Computed values

r2SCAN+rVV10 run on (111)-oriented TiN with one NH on every N site of the next growth layer, surface N atom (bonded to H and 3 Ti, and to Al of the adsorbate; donating an H bond to N; 0.2 Å above the adsorbate-free surface's top heavy atom) beside intact adsorbed AlEt3, surface coverage 1.08 nm⁻² (remark: an idealized termination) finished: d(N–H) = 1.04 Å, shortest N-Ti bond distance = 2.11 Å, largest bond length d(N–Ti) = 2.24 Å, N(surface)-Al(adsorbate) bond distance = 2.04 Å, H···acceptor distance of the hydrogen bond donated to N = 2.11 Å
r2SCAN+rVV10 run on GaN(10-10) with one NH2 adsorbed at each top-layer Ga site and one H at each top-layer N site, surface N atom (bonded to 2 H and Ga, and to Ga of the adsorbate; donating 2 H bonds to N; level with the adsorbate-free surface's top heavy atom) beside the adsorbed product of the step N-GaMe2* + NH3 → N-GaMe(NH2)* + CH4 (earlier: GaMe3 binds at N-H and loses Me as CH4), surface coverage 1.01 nm⁻² (remark: the product may have lower forms) finished: d(N–H) = 1.02 Å, d(N–Ga) = 1.93 Å, N(surface)-Ga(adsorbate) bond distance = 1.99 Å, d_min(H···N) as H-bond donor = 2.16 Å
r2SCAN+rVV10 run on (0001) surface of β-Si3N4 with NH2 and NH coverages of 6.0 and 6.0 nm⁻², surface N atom (bonded to 2 H and Si, and to Fe of the adsorbate; donating an H bond to N; level with the adsorbate-free surface's top heavy atom) beside the adsorbed product of the step Fe(CO)5 → Fe(CO)4* + CO, surface coverage 0.67 nm⁻² (remark: the product may have lower forms) finished: d(N–H) = 1.02 Å, d(N–Si) = 1.79 Å, N(surface)-Fe(adsorbate) bond distance = 2.09 Å, H···acceptor distance of the hydrogen bond donated to N = 1.98 Å